Computed values

When monoclinic PbLu5Y6O18 in #6 (temperature: 1600) is calculated with PET-MAD, by heating in classical dynamics, the transition temperature T_tr for the first symmetry change of the mean structure (uMLIP molecular dynamics) is 250 K.